First-principles data

ScGe(111) (Cmcm) deposited on ScPtSb(110) (F$\bar{4}$3m) | r2SCAN+rVV10 with HSE06 band edges (remark: this method failed a lab check: a barrier's change between two metals on one substrate) | n-SBH: 0.771 eV | p-SBH: 0.00611 eV
Cmcm Sr2Ta2O7(010) on Fm-3m CaSe(100) | r2SCAN+rVV10 with HSE06 band edges | VBO (Sr$_2$Ta$_2$O$_7$ − CaSe): -2.74 eV | CBO (Sr$_2$Ta$_2$O$_7$ − CaSe): -1.23 eV
Si(111) (Fd$\bar{3}$m) with a Ca$_5$P$_3$O$_{12}$F(11$\bar{2}$0) (P6$_3$/m) overlayer | r2SCAN+rVV10 with HSE06 band edges | VBO (Ca$_5$P$_3$O$_{12}$F − Si): -3.54 eV | CBO (Ca$_5$P$_3$O$_{12}$F − Si): 2.89 eV
film of YSi$_2$(001) (I4$_1$/amd) on Sb$_2$Se$_3$(100) (Pnma) | r2SCAN+rVV10 (remark: this method failed a lab check: work of separation) | work of separation W$_{sep}$: 0.649 J/m^2
film of HfS$_2$(0001) (P$\bar{3}$m1) on BeO(11$\bar{2}$0) (P6$_3$mc) | r2SCAN+rVV10 | work of separation W$_{sep}$: 0.314 J/m^2 | shortest nearest-neighbour distance across the interface: 2.91 Å | interface dipole Δ: -0.182 eV
R3m InSe(0001) on C2/c CaAl4O7(100) | r2SCAN+rVV10 | work of separation W$_{sep}$: 0.309 J/m^2 | shortest nearest-neighbour distance across the interface: 2.93 Å | interface dipole Δ: 0.0930 eV
InAs(110) (F$\bar{4}$3m) with a Mg$_3$NF$_3$(100) (Pm$\bar{3}$m) overlayer | r2SCAN+rVV10 with HSE06 band edges | VBO (Mg$_3$NF$_3$ − InAs): -2.34 eV | CBO (Mg$_3$NF$_3$ − InAs): 2.86 eV
film of RuAs$_2$(010) (Pnnm) on LiTaO$_3$(11$\bar{2}$0) (R3c) | r2SCAN+rVV10 | work of separation W$_{sep}$: 1.15 J/m^2 | shortest nearest-neighbour distance across the interface: 2.03 Å | interface dipole Δ: 0.0145 eV
WSeTe/WTe$_2$ bilayer | r2SCAN+rVV10 with HSE06 band edges | CBO (WSeTe − WTe$_2$): 0.387 eV
CH/MgAl$_2$S$_4$ bilayer | r2SCAN+rVV10 with HSE06 band edges | CBO (CH − MgAl$_2$S$_4$): 1.89 eV
P63/mmc Ru(0001) on R-3m Sr2NI(0001) | r2SCAN+rVV10 (remark: this method failed a lab check: work of separation) | work of separation W$_{sep}$: 0.591 J/m^2
HfSe$_3$(001) (P2$_1$/m) with a Mg$_3$Nb$_6$O$_{11}$(11$\bar{2}$0) (P$\bar{3}$m1) overlayer | r2SCAN+rVV10 with HSE06 band edges | VBO (Mg$_3$Nb$_6$O$_{11}$ − HfSe$_3$): -0.0785 eV | CBO (Mg$_3$Nb$_6$O$_{11}$ − HfSe$_3$): 0.276 eV
WTeSe/InSe bilayer | r2SCAN+rVV10 with HSE06 band edges | CBO (WTeSe − InSe): 0.127 eV
junction between GaSb and In$_{0.0625}$Al$_{0.9375}$As$_{0.3125}$Sb$_{0.6875}$, coherently strained to (001)-oriented GaSb | HSE06 with spin–orbit coupling | CBO (In$_{0.0625}$Al$_{0.9375}$As$_{0.3125}$Sb$_{0.6875}$ − GaSb): 0.300 eV | VBO (GaSb − In$_{0.0625}$Al$_{0.9375}$As$_{0.3125}$Sb$_{0.6875}$): 0.521 eV | calculated band gap E$_g$ of GaSb: 0.589 eV | calculated band gap E$_g$ of In$_{0.0625}$Al$_{0.9375}$As$_{0.3125}$Sb$_{0.6875}$: 1.41 eV
Lu$_3$Si$_5$/ZnSe(110) metal-semiconductor junction | r2SCAN with HSE06 band edges (remark: this method failed a lab check: a barrier's change between two contacts on one III–V crystal; this method failed a lab check: a barrier's change between two nitrides or other such compounds on Si or Ge) | n-SBH: 0.434 eV | p-SBH: 1.86 eV
HfO$_2$(001) (P4$_2$/nmc) with a CaTe(100) (Fm$\bar{3}$m) overlayer | r2SCAN+rVV10 with HSE06 band edges | VBO (CaTe − HfO$_2$): 3.97 eV | CBO (CaTe − HfO$_2$): -0.311 eV
film of Si$_3$Ge(112) (P$\bar{4}$m2) [diamond structure (110)] on KMgF$_3$(110) (Pm$\bar{3}$m), fit 2 | r2SCAN+rVV10 | work of separation W$_{sep}$: 0.937 J/m^2 | shortest nearest-neighbour distance across the interface: 1.81 Å | interface dipole Δ: 1.93 eV
HfN(100) (Fm$\bar{3}$m) deposited on ScPtSb(100) (F$\bar{4}$3m) | r2SCAN+rVV10 with HSE06 band edges (remark: this method failed a lab check: a barrier's change between two metals on one substrate) | n-SBH: 0.644 eV | p-SBH: 0.133 eV
Pd$_2$Ge/SiGe(110) metal-semiconductor junction | DFT (r2SCAN) | interfacial energy γ: 0.947 J/m^2
AlOCl/InSe bilayer | r2SCAN+rVV10 | interlayer binding energy per unit area: 10.2 meV Å⁻² | d$_{int}$: 3.46 Å | interface dipole Δ: -0.0871 eV
Pn-3m Ag2O(110) on R-3m KErS2(10-14) | r2SCAN+rVV10 with HSE06 band edges (remark: 4f levels left out) | VBO (Ag$_2$O − KErS$_2$): 0.0268 eV | CBO (Ag$_2$O − KErS$_2$): -2.14 eV
film of CdCl$_2$(0001) (R$\bar{3}$m) on InSe(0001) (R3m) | r2SCAN+rVV10 | work of separation W$_{sep}$: 0.227 J/m^2 | shortest nearest-neighbour distance across the interface: 3.82 Å | interface dipole Δ: 0.0105 eV
R-3m Sr3V2O8(0001) on Fm-3m CaS(100) | r2SCAN+rVV10 with HSE06 band edges | VBO (Sr$_3$V$_2$O$_8$ − CaS): -1.91 eV | CBO (Sr$_3$V$_2$O$_8$ − CaS): -0.0739 eV
interface between NbTi and amorphous Al$_2$O$_3$ | DFT (r2SCAN) (remark: a learned potential made the glass; this method failed a lab check: effective work function on HfO₂) | effective gate work function φ$_m$,eff: 3.86 eV
In0.8125Ga0.1875As/In0.3125Al0.5625Ga0.125P0.625Sb0.375 on GaAs0.125Sb0.875(001) | HSE06 with spin–orbit coupling | VBO (In$_{0.8125}$Ga$_{0.1875}$As − In$_{0.3125}$Al$_{0.5625}$Ga$_{0.125}$P$_{0.625}$Sb$_{0.375}$): -0.0354 eV | calculated band gap E$_g$ of In$_{0.8125}$Ga$_{0.1875}$As: 0.321 eV
Sc5Zr3N8 [R-3m] | the RPA on formation and cohesion (on r2SCAN's orbitals) | cohesive energy E$_{coh}$ from ACFDT-RPA: 6.75 eV per atom
film of SiC(110) (F$\bar{4}$3m) on K$_2$Se(110) (Fm$\bar{3}$m), fit 4 | r2SCAN+rVV10 | work of separation W$_{sep}$: 0.696 J/m^2 | shortest nearest-neighbour distance across the interface: 2.34 Å | interface dipole Δ: 2.06 eV
orthorhombic magnesium zinc sulfide (MgZnS$_2$) [Pna2$_1$, #33] | HSE06 with spin-orbit coupling where it matters, at 300 K | electron density-of-states effective mass (HSE06): 0.24 m0
film of Zn(0001) (P6$_3$/mmc) on CrB(111) (Cmcm) | r2SCAN+rVV10 | work of separation W$_{sep}$: 2.28 J/m^2 | shortest nearest-neighbour distance across the interface: 2.15 Å | Φ(Zn) − Φ(CrB): -0.864 eV
Si(110) (Fd$\bar{3}$m) with a La$_2$O$_2$S(01$\bar{1}$1) (P$\bar{3}$m1) overlayer, fit 2 | r2SCAN+rVV10 with HSE06 band edges | VBO (La$_2$O$_2$S − Si): -2.24 eV | CBO (La$_2$O$_2$S − Si): 0.725 eV
PtTeSe/SnS bilayer | r2SCAN+rVV10 | interlayer binding energy per unit area: 21.9 meV Å⁻² | d$_{int}$: 3.14 Å | interface dipole Δ: 0.479 eV
junction between InGaAs (In fraction 0.3125) and Al$_{0.75}$Ga$_{0.25}$As$_{0.9375}$P$_{0.0625}$, coherently strained to (001)-oriented GaAs | HSE06 with spin–orbit coupling | CBO (Al$_{0.75}$Ga$_{0.25}$As$_{0.9375}$P$_{0.0625}$ − In$_{0.3125}$Ga$_{0.6875}$As): 0.514 eV | VBO (In$_{0.3125}$Ga$_{0.6875}$As − Al$_{0.75}$Ga$_{0.25}$As$_{0.9375}$P$_{0.0625}$): 0.576 eV | calculated band gap E$_g$ of In$_{0.3125}$Ga$_{0.6875}$As: 0.878 eV | calculated band gap E$_g$ of Al$_{0.75}$Ga$_{0.25}$As$_{0.9375}$P$_{0.0625}$: 1.97 eV